First-principles data

Within r²SCAN, LaCu2Ge2 (I4/mmm) is found to have an ε″ (interband, 3 eV) of 14 and an ε″ (interband, 5 eV) of 10.